First-principles data

PBEsol on HSE06 geometries predicts that V_O in HfSiO4 in I4_1/amd (charge -1, spin 1/2, about Cs symmetry, nucleus: O with 1 Si at 1.59 Å and 2 Hf at 2.02 to 2.76 Å, 2.76 Å from the atom with the most spin) (remark: this charge is never the stable one) has an isotropic ¹⁷O hyperfine coupling a of -12.9 MHz, an axial ¹⁷O hyperfine coupling b (A∥ = a + 2b) of -1.78 MHz, a quadrupole coupling eQVzz/h of ¹⁷O of -2.99 MHz and a net spin on the atom (in its Voronoi cell) of 0.018 electrons.
r2SCAN gives Au_i in beta-Ga2O3 (in the energetically most favorable arrangement on its migration route) (remark: not checked against measurements) a lowest principal value of the elastic dipole (positive if it expands the crystal) (charge +1, Fermi level at the valence band top) of 15.8 eV, a middle principal value of the elastic dipole (positive if it expands the crystal) (charge +1, Fermi level at the valence band top) of 22.4 eV and a highest principal value of the elastic dipole (positive if it expands the crystal) (charge +1, Fermi level at the valence band top) of 25.5 eV.
transition-state theory on rev-vdW-DF2//r2SCAN+rVV10 gives the reaction Hf(NMe2)4 → C8H23HfN4* + H* (by C-H scission; Hf(NMe2)4 = tetrakis(dimethylamido)hafnium) at a full inhibitor layer of CF3COOH (bound by CF3COOH → C2OF3* + O* + ½ H2; 3.4 per nm²), less one molecule per cell, on bare (110) face of tungsten (1.48 nm² supercell, gas pressure 10 Pa) (remark: not checked against measurements; the adsorbed precursor is ionized, so this holds only at about one per cell; with estimated vibrations) a Arrhenius activation energy of the reaction from the adsorbed state (250 °C) of 0.04 eV and a log10 of the rate constant of the reaction from the adsorbed state in s⁻¹ (250 °C) of 8.2.
HSE06 gives Br_O in monoclinic HfO2 (O site type: 3 × Hf at mean 2.08 Å, spin polarization 0 μB at q = +5 and 1 μB at q = +4) (remark: it has rearranged away from the named sites; one charge is never the lowest (negative U); an unsure charge correction; from an extrapolated curve; such values missed their lab check) a relaxation energy (charge +5, from the geometry of charge +4) of 1.90 eV and a Huang Rhys factor (charge +5, from the geometry of charge +4) of 33.
r2SCAN predicts that cleavage through a sheet of interstitial H in the (0001) plane of Ru in P63/mmc (15.79 H per nm² or 1 per primitive cell of the plane, neutral cell, cut between atomic planes 2.13 Å apart) has a change in the relaxed work of separation per H atom (its segregation energy from the crystal to the new surface, negative if it embrittles) of -0.90 eV and a relative change in the relaxed work of separation (from the pure crystal's) of -40.4 %.
HISS gives an O vacancy near the interface in HfO2/SiO2/Si(001) (0.3 Å into the Si from interface 1, the upper (001) face of Si against SiO2, total charge 0, reaction: among the atoms of Si-Si + HCl, a step that breaks Si-Si, Hf-Cl and O-H and forms Si-H, Si-Cl and Si-H) (remark: one path at one site in one model; an end point may not be fully relaxed; the path dips below its end; not checked against measurements) an energy of the final state relative to the neutral site alone and HCl in the gas of 0.21 eV.
r2SCAN on HSE06 geometries gives a vacancy of N next to interstitial H in Si2N2O in Cmc21 (charge -1, spin 1/2, about C1 symmetry) (remark: this charge is never the stable one) a net spin on all the H atoms of 0.12 electrons, a net spin on all the N atoms of 0.20 electrons, a net spin on all the O atoms of 0.06 electrons and a net spin on all the Si atoms of 0.63 electrons.
ωB97M-V//r2SCAN+rVV10 gives the ligand transfer O* + TiF4 → O-TiF3* + F*, which hands F to a top Zn atom (originally bonded to 3 O) on adsorbate-free wurtzite ZnO(10-10) (1.34 nm² slab cell) (remark: not checked against measurements; the ligand ends on another atom) a reaction energy (from the separated reactants to the product) of -2.50 eV.
PBE0-D3(BJ)//ωB97X-D3(BJ) predicts that the InO + F⁺ + 2e⁻ channel in the electron ionization of gas-phase InOF (remark: not checked against measurements) has a thermochemical threshold energy at 0 K of 21.25 eV.
B3LYP-D4/C-PCM with 12 explicit outer waters predicts that [Ru(NO3)(OH)(H2O)4]+ in aqueous media (octahedral, doublet, ligand bound by 1 O; ligand, in any protonation state: nitrate) has a mean bond length from Ru to the ligand's O of 2.092 Å, a mean bond length from Ru to hydroxide of 1.960 Å, a mean bond length from Ru to water of 2.082 Å, a number of hydrogen bonds donated to the outer waters of 8 and a number of hydrogen bonds accepted from the outer waters of 4.
RPBE//rev-vdW-DF2 predicts that loss of a C atom from CCCCC* to the Al/Rh-terminated RhAl(110) surface, leaving CCCC* + C* has an activation barrier from the adsorbed reactant of 2.37 eV.
BEEF-vdW on rescaled rev-vdW-DF2 geometries predicts that B in place of one Si atom 2.7 Å below the Si-terminated hexagonal MoSi2(10-11) surface (remark: the same calculation in rev-vdW-DF2 missed its lab check on pure metals) has a substitution energy (B taken from gaseous BH3 minus 3/2 H2, Si returned to solid Si) of 0.56 eV and a segregation energy (from the like site 4.5 Å deep, negative if this site is favored) of 0.00 eV.
r2SCAN gives an O atom (bonded to 1 In, 1 Ga and 2 Zn; 3.84 Å from the defect) at interstitial H (charge -1; as a hydroxyl; nearest metals Zn at 2.3 Å, Ga at 2.5 Å, Zn at 2.8 Å, Ga at 2.9 Å and Ga at 3.2 Å) in amorphous InGaZnO4 (a-InGaZnO4) (remark: not checked against measurements; a learned potential made the glass; it may ionize in a larger cell; metals trap two of the electrons, and in HSE06 such forms are almost never as stable as charge +1; includes a lasting rearrangement of the glass; without the cell's charged background, about 0.2 eV higher per unit of positive charge; with the core hole its sign may differ) an initial-state O 1s binding-energy shift (relative to its element's mean in the defect-free film) of 0.46 eV and an initial-state O 1s binding-energy shift (relative to the same atom without the defect) of -0.09 eV.
HSE06 on r2SCAN geometries predicts that an O atom (bonded to 2 Ga and 1 Zn; 3.45 Å from the defect) at an O vacancy (charge +2; the missing O was bonded to 2 Ga and 1 Zn; nearest metals Ga at 2.0 Å, Zn at 2.4 Å, Ga at 2.9 Å, Ga at 3.0 Å and Ga at 3.1 Å) in a-GaZnO (Ga:Zn = 5:1) (remark: such values missed their lab check; a learned potential made the glass; includes a lasting rearrangement of the glass) has a quadrupole coupling C_Q of ¹⁷O of 5.25 MHz.
r2SCAN ΔSCF gives a Ga atom (neighbours O at 1.78, 1.87, 1.87 and 1.90 Å; nearest metal Ga at 2.81 Å) in amorphous In-Ga-Zn oxide (In:Ga:Zn = 1:1:2) (defect-free, quenched sample 1) (remark: not checked against measurements; a learned potential made the glass) a core-level Ga 2p binding-energy shift (relative to its element's mean in the defect-free film) of -0.01 eV.
r2SCAN gives (O2)_i in amorphous In–Ga–Zn–O (In:Ga:Zn = 3:1:2) (remark: a learned potential made the glass; not checked against measurements, and a related check on crystals missed) a standard deviation over sites beside voids of the effective correlation energy U of 0.46 eV.
HSE06 on r2SCAN+rVV10 geometries gives polar orthorhombic (Pca21) HfO2 with Ti on 6.25% of the cation sites (clamped to the polar phase's (111) plane at +1% biaxial strain, in its own lowest orientation, one quasi-random Hf30Ti2O64 cell) (remark: not checked against measurements) an energy relative to the polar Pca21 film of 0.1 meV per formula unit.
rev-vdW-DF2 predicts that breakdown of RhCl(CO)2* into RhCl(CO)* and CO* on an Rh(111) surface carrying a preadsorbed Cl layer of 3.0 atoms per nm² (slab cell with a surface area of 1.01 nm²) (remark: this method puts whole depositions too far uphill) has a reaction energy (each species adsorbed separately) of -0.49 eV.
r2SCAN predicts that Al-terminated θ-CuAl2(110) under a thin melt-quenched TiN layer (layer of 44 atoms per nm², mean of 2 samples, cut with its top layer 1.35 Å above the next (Al) layer, termination variant 1, 163 Å² surface cell) (remark: not checked against measurements; a learned potential made the layer; so thin a layer can crystallize, which makes the result depend on the cell) has a fraction of reflected electrons that keep their in-plane wavevector of 0.26 and a fraction of electrons reflected into another band of 0.49.
transition-state theory on rev-vdW-DF2//r2SCAN+rVV10 gives the reaction SnCl4(g) + H* → SnCl3* + HCl(g) (exchange with a surface group; the two bonds swap partners) at a surface Si atom on H-covered Si(001)-2×1 (2.36 nm² cell) (remark: not checked against measurements; a higher saddle may lie on the way; other bonds change too) a log10 of the rate constant of crossing the barrier in s⁻¹ (from the adsorbed state, 800 °C) of 8.9 and a log10 of the rate constant of crossing the barrier in s⁻¹ (from the adsorbed state, 1000 °C) of 9.6.
HSE06 gives V_O with 2 added F near the a-HfO2/a-InGaZn4O7 interface (6.7 Å into the a-InGaZn4O7 from interface 1) (remark: one site in one model; a lower structure may be missing; a nearby site is lower; a lower state of another sort isn't counted; not checked against measurements) a passivation reaction energy (negative if exothermic) exchanging atoms with F2 molecules (Fermi level at mid-gap of amorphous InGaZn4O7) of -3.91 eV and a passivation reaction energy (negative if exothermic) from 2 HF, releasing H2 (Fermi level at mid-gap of amorphous InGaZn4O7) of 1.90 eV.
ωB97X-D3(BJ) gives the gas-phase ligand exchange InCp + AlH3 → InH + AlH2Cp a In-C distance (reacting bond in the first reactant) of 2.59 Å, a In-C Mayer bond order (reacting bond in the first reactant) of 1.35, a Hirshfeld charge on the In in the first reactant of 0.23 e, a Al-H distance (reacting bond in the second reactant) of 1.59 Å, a Al-H Mayer bond order (reacting bond in the second reactant) of 0.95 and a Hirshfeld charge on the Al in the second reactant of 0.49 e.
LC-ωPBE-D3(BJ)/SMD//B3LYP-D4 predicts that the aqueous cleavage of the Hf-O bond of Hf(OH)3-OTi(OH)3 (a cluster model of doped or mixed HfO2) by HF (3 additional explicit waters, etchant concentration 1 mol/L, via initial coordination of the entering group to the metal) (remark: this method missed its lab check; includes the metal's uptake of water; the metal may hold too few waters; forms with a further bridge, which can be much lower, were left out) has a Gibbs energy of the product complex relative to the separated reactants (25 °C) of -68.7 kJ/mol.
unimolecular rate theory on r2SCAN-D4//PBE0-D3(BJ) predicts that gaseous tmeda (10 Pa in 100 Pa of N2, tmeda: tetramethylethylenediamine) (remark: the same calculation in ωB97M-V missed its lab check on main-group rates) has a log10 of an upper bound on the total one-step unimolecular decomposition rate in s⁻¹ (100 °C) of -16.1, a log10 of an upper bound on the total one-step unimolecular decomposition rate in s⁻¹ (200 °C) of -8.2, a log10 of an upper bound on the total one-step unimolecular decomposition rate in s⁻¹ (300 °C) of -3.1, a log10 of an upper bound on the total one-step unimolecular decomposition rate in s⁻¹ (400 °C) of 0.6 and a temperature at which an upper bound on the total one-step unimolecular decomposition rate reaches 0.01 s⁻¹ of 325 °C.